crystal & space group & case & theory & result \\
\hline
TiRhCo2 & #123 & - & SevenNet-l3i5 (machine-learned potential) & lowest zone-center optical phonon frequency (negative if imaginary) 54.71 cm^-1 \\
FePd2Ni & #10 & - & GGA-PBEsol & lowest zone-center optical phonon frequency (negative if imaginary) 74.21 cm^-1 \\
Ti3Co5 & Cmmm & - & MEAM (force field) & lowest zone-center optical phonon frequency (negative if imaginary) 83.63 cm^-1 \\
RbLiSe & P4/nmm & +2.4% uniaxial strain along [100], other dimensions held & rev-vdW-DF2 & lowest zone-center optical phonon frequency (negative if imaginary) 64.63 cm^-1 \\
ScHfTaO6 & #163 & - & GGA-PBEsol & lowest zone-center optical phonon frequency (negative if imaginary) 49.03 cm^-1; orientationally averaged electronic relative permittivity εr,∞ 5.087; directionally averaged long-wavelength refractive index 2.255; Δn (ne − no) -0.236 \\
MgSn2As2 & #166 & - & HSE & lowest zone-center optical phonon frequency (negative if imaginary) 65.32 cm^-1 \\
TiSn2NbS8 & #156 & - & rVV10 & lowest zone-center optical phonon frequency (negative if imaginary) 19.94 cm^-1 \\
alpha-CsReO4 & I41/amd & - & GGA-PBEsol & lowest zone-center optical phonon frequency (negative if imaginary) -57.44 cm^-1; orientationally averaged electronic relative permittivity εr,∞ 2.664; directionally averaged long-wavelength refractive index 1.632; Δn (ne − no) -0.004 \\
ordered In0.5Ga0.5P & #156 & - & r²SCAN & lowest zone-center optical phonon frequency (negative if imaginary) 68.98 cm^-1 \\
Ba2Sc2O5 & C2/m & - & MACE-MPA-0 (machine-learned potential) & lowest zone-center optical phonon frequency (negative if imaginary) 78.62 cm^-1 \\
Na2CaGe & #225 & - & vdW-DF-C09 & lowest zone-center optical phonon frequency (negative if imaginary) 97.27 cm^-1 \\
CdAlAsTe & #160 & - & SevenNet-l3i5 (machine-learned potential) & lowest zone-center optical phonon frequency (negative if imaginary) 43.75 cm^-1 \\
WRuCoAl & #47 & - & r²SCAN & lowest zone-center optical phonon frequency (negative if imaginary) 133.8 cm^-1 \\
Hf5C4S & #166 & - & SevenNet-0 (machine-learned potential) & lowest zone-center optical phonon frequency (negative if imaginary) 56.68 cm^-1 \\
ZrCdAl2 & P4/mmm & - & GGA-PBEsol & lowest zone-center optical phonon frequency (negative if imaginary) 122.9 cm^-1 \\
NaZnP & P-6m2 & - & GGA-PBEsol & lowest zone-center optical phonon frequency (negative if imaginary) 115.6 cm^-1 \\
Ag2CuAu9 & #12 & - & PET-OMat-S (machine-learned potential) & lowest zone-center optical phonon frequency (negative if imaginary) 42.56 cm^-1 \\
Mg3SSeTe & #44 & - & GGA-PBEsol & lowest zone-center optical phonon frequency (negative if imaginary) 54.24 cm^-1; orientationally averaged electronic relative permittivity εr,∞ 4.943; directionally averaged long-wavelength refractive index 2.223 \\
CO2 & Pbcn & -2.25% biaxial strain in the (100) plane, other dimensions held & r²SCAN+D3(BJ) & lowest zone-center optical phonon frequency (negative if imaginary) -27.80 cm^-1 \\
Zr2Co3NiSi4 & P-4m2 & - & DFT-LDA & lowest zone-center optical phonon frequency (negative if imaginary) 123.5 cm^-1 \\
Ta3Nb3W4Mo4 & Amm2 & Amm2 order with 67% unlike pairs & PET-OMat-S (machine-learned potential) & lowest zone-center optical phonon frequency (negative if imaginary) 51.72 cm^-1 \\
Pb5S4Se & I4/m & - & PET-OMat-S (machine-learned potential) & lowest zone-center optical phonon frequency (negative if imaginary) 12.47 cm^-1 \\
Fe5SnAl4 & #123 & - & SevenNet-l3i5 (machine-learned potential) & lowest zone-center optical phonon frequency (negative if imaginary) 73.50 cm^-1 \\
Ca2Co3NiSi4 & #21 & - & PET-OMat-S (machine-learned potential) & lowest zone-center optical phonon frequency (negative if imaginary) 144.1 cm^-1 \\
TiCu5As & #123 & - & PET-OMat-S (machine-learned potential) & lowest zone-center optical phonon frequency (negative if imaginary) 92.48 cm^-1 \\
BaRhPb3 & I4mm & - & HSE & lowest zone-center optical phonon frequency (negative if imaginary) 50.50 cm^-1 \\
Ti2MoPt & #123 & - & MACE-MPA-0 (machine-learned potential) & lowest zone-center optical phonon frequency (negative if imaginary) 112.5 cm^-1 \\
ScAgGe2 & #129 & - & PET-MAD-S 1.6 (machine-learned potential) & lowest zone-center optical phonon frequency (negative if imaginary) 59.52 cm^-1 \\
Au2ZnSiSe2Te2 & #5 & - & r²SCAN & lowest zone-center optical phonon frequency (negative if imaginary) 29.07 cm^-1 \\
TiRuAs2O8 & #38 & - & SevenNet-0 (machine-learned potential) & lowest zone-center optical phonon frequency (negative if imaginary) -199.1 cm^-1 \\
Hf4MoGa & #124 & - & GGA-PBEsol & lowest zone-center optical phonon frequency (negative if imaginary) 36.29 cm^-1 \\
RuCo2CuAl4 & #139 & - & PET-OMat-S (machine-learned potential) & lowest zone-center optical phonon frequency (negative if imaginary) 136.7 cm^-1 \\